A C atom (in a molecule with no bond to the surface; bonded to H, 2 C and Hf; one of 5 alike) of intact adsorbed HfCp(NMe2)3 on amorphous SiO<sub>2</sub> with a surface Si-CH<sub>3</sub> density of 4.1 nm⁻² (at a coverage of 0.69/nm²) was studied in HSE06 ΔSCF on r2SCAN+rVV10 geometries (remark: not checked against measurements; one small patch, and a learned potential made the glass), where its core-level C 1s binding-energy shift (relative to C bonded to H, 2 C and Hf in gaseous HfCp(NMe2)3) equals -0.76 eV.